First-principles data

Crystal	Case	Theory	Remark	Total electron-impact ionization cross section at 70 eV [Å²]	Total electron-impact ionization cross section at 100 eV [Å²]	Total electron-impact ionization cross section at 200 eV [Å²]	Total electron-impact ionization cross section at 500 eV [Å²]	Total electron-impact ionization cross section at 1000 eV [Å²]
gaseous AsH2(iPr)	name: isopropylarsine	binary-encounter-Bethe (BEB) theory on G0W0 levels//ωB97X-D3(BJ)	not checked against measurements	13.9	13.2	10.1	5.75	3.44
gaseous MoOBr2	name: dibromooxomolybdenum	binary-encounter-Bethe (BEB) theory on G0W0 levels//ωB97X-D3(BJ)	not checked against measurements	14.5	13.9	10.8	6.30	3.80
gaseous SnMe3(dmae)	name: (2-dimethylaminoethoxo)trimethyltin	binary-encounter-Bethe (BEB) theory on G0W0 levels//ωB97X-D3(BJ)	not checked against measurements	30.0	29.1	22.8	13.3	8.02
gaseous SnCl2(NMe2)	name: dichloro(dimethylamido)tin	binary-encounter-Bethe (BEB) theory on G0W0 levels//ωB97X-D3(BJ)	not checked against measurements	19.8	18.8	14.4	8.17	4.89
gaseous IrH3	name: iridium trihydride	binary-encounter-Bethe (BEB) theory on G0W0 levels//ωB97X-D3(BJ)	not checked against measurements	9.21	8.78	6.87	4.01	2.43
gaseous IrI4	name: iridium tetraiodide	binary-encounter-Bethe (BEB) theory on G0W0 levels//ωB97X-D3(BJ)	not checked against measurements	28.5	26.2	19.3	10.7	6.35
gaseous MgH(OMe)	name: hydrido(methoxo)magnesium	binary-encounter-Bethe (BEB) theory on Hartree-Fock orbitals with an ωB97M-V threshold	not checked against measurements	8.13	7.79	6.08	3.54	2.14
gaseous Ga(EtCp)Me2	name: (ethylcyclopentadienyl)dimethylgallium	binary-encounter-Bethe (BEB) theory on G0W0 levels//ωB97X-D3(BJ)	not checked against measurements	28.0	27.1	21.4	12.7	7.79
gaseous AlMe2(SMe)	name: (methanethiolato)dimethylaluminium	binary-encounter-Bethe (BEB) theory on G0W0 levels//ωB97X-D3(BJ)	not checked against measurements	17.1	16.1	12.2	6.91	4.12
gaseous SeH(hmds)	name: (bis(trimethylsilyl)amido)hydridoselenium	binary-encounter-Bethe (BEB) theory on G0W0 levels//ωB97X-D3(BJ)	not checked against measurements	33.4	31.8	24.4	13.9	8.34
gaseous Si(SiH3)3	name: tris(silyl)silicon	binary-encounter-Bethe (BEB) theory on G0W0 levels//ωB97X-D3(BJ)	not checked against measurements	18.1	16.5	11.9	6.48	3.81
gaseous Sb(SiMe3)	name: (trimethylsilyl)antimony	binary-encounter-Bethe (BEB) theory on G0W0 levels//ωB97X-D3(BJ)	not checked against measurements	18.7	17.4	12.9	7.23	4.30
gaseous PMe2(NCO)	name: (isocyanato)dimethylphosphine	binary-encounter-Bethe (BEB) theory on G0W0 levels//ωB97X-D3(BJ)	not checked against measurements	14.3	14.1	11.2	6.64	4.03
gaseous P(SMe)3	name: tris(methanethiolato)phosphine	binary-encounter-Bethe (BEB) theory on G0W0 levels//ωB97X-D3(BJ)	not checked against measurements	25.8	24.2	18.2	10.2	6.09
gaseous NBr2	name: nitrogen dibromide	binary-encounter-Bethe (BEB) theory on G0W0 levels//ωB97X-D3(BJ)	not checked against measurements	10.1	9.59	7.34	4.18	2.50
gaseous SnH(vinyl)	name: hydrido(vinyl)tin	binary-encounter-Bethe (BEB) theory on G0W0 levels//ωB97X-D3(BJ)	not checked against measurements	10.4	9.68	7.18	4.01	2.38
gaseous SiCl3(StBu)	name: (tert-butanethiolato)trichlorosilane	binary-encounter-Bethe (BEB) theory on G0W0 levels//ωB97X-D3(BJ)	not checked against measurements	28.1	26.8	20.7	11.8	7.08
gaseous PH2(iPr)	name: isopropylphosphine	binary-encounter-Bethe (BEB) theory on G0W0 levels//ωB97X-D3(BJ)	not checked against measurements	13.5	12.9	9.89	5.64	3.38
gaseous MoCl(CO)2	name: dicarbonylchloromolybdenum	binary-encounter-Bethe (BEB) theory on G0W0 levels//ωB97X-D3(BJ)	not checked against measurements; a ground state's spin is unsure	15.0	14.8	12.0	7.16	4.38
gaseous Mo(NH2)3	name: triamidomolybdenum	binary-encounter-Bethe (BEB) theory on G0W0 levels//ωB97X-D3(BJ)	not checked against measurements	15.5	15.0	12.0	7.04	4.27
gaseous AsH2(OSiMe3)	name: (trimethylsiloxy)arsine	binary-encounter-Bethe (BEB) theory on G0W0 levels//ωB97X-D3(BJ)	not checked against measurements	19.2	18.4	14.3	8.25	4.96
gaseous Rh(CO)2(NO)	name: dicarbonyl(nitrosyl)rhodium	binary-encounter-Bethe (BEB) theory on G0W0 levels//ωB97X-D3(BJ)	not checked against measurements	15.3	15.5	13.1	8.14	5.05
gaseous BBr3(NHMe2)	name: tribromo(dimethylamine)boron	binary-encounter-Bethe (BEB) theory on Hartree-Fock orbitals with an ωB97M-V threshold	not checked against measurements	21.3	20.2	15.5	8.85	5.30
gaseous RhMeCl2	name: dichloro(methyl)rhodium	binary-encounter-Bethe (BEB) theory on G0W0 levels//ωB97X-D3(BJ)	not checked against measurements; a ground state's spin is unsure	15.8	15.3	12.2	7.17	4.35